Simulation summary

Ag1 Cl3 Ni1 (R-3, rhombohedral) by r2SCAN → mass density 4.37 g/cm³, E_hull (compound itself excluded from the hull) 33 meV atom⁻¹, cohesive energy 3.15 eV/atom
Fe2 Sc1 Si2 (Pbcm, orthorhombic) by r2SCAN → mass density 5.37 g/cm³, E_hull (compound itself excluded from the hull) -45 meV atom⁻¹, cohesive energy 5.11 eV/atom
Ag2MgFe2S5 (Cm) by r2SCAN → mass density 3.99 g/cm³, E_hull (compound itself excluded from the hull) 53 meV atom⁻¹, cohesive energy 3.79 eV/atom
B3 Na2 Si1 (R-3m, rhombohedral) by r²SCAN+rVV10 → mass density 2.02 g/cm³, E_hull (compound itself excluded from the hull) 46 meV atom⁻¹, cohesive energy 4.41 eV/atom